DFT results

optB88-vdW//rev-vdW-DF2 run on SiBr2Cl(ads) → SiBrCl(ads) + Br(ads) on hexagonal MoSi2(10-11) (Si termination) (remark: the same calculation in rev-vdW-DF2 missed its lab check; the surface itself rearranges) finished: forward activation barrier from the adsorbed reactant = 0.14 eV
r²SCAN+rVV10//rev-vdW-DF2 run on SiH3SiH2SiH2* decomposition to SiH2SiH2* + SiH3* on an Si-terminated PtSi(011) slab with axes labelled so that b < a < c (remark: the same calculation in rev-vdW-DF2 missed its lab check) finished: forward activation barrier from the adsorbed reactant = 0.47 eV
RPBE//rev-vdW-DF2 run on AlH3I* → AlH3* + I* on Cu(111) (remark: a bond is so stretched that an adsorbate may be little more than its pieces) finished: forward activation barrier from the adsorbed reactant = 0.17 eV
RPBE//rev-vdW-DF2 run on Ti(NH2)Br4* → TiBr4* + NH2* on N/Ti-terminated TiN(100) finished: forward activation barrier from the adsorbed reactant = 1.13 eV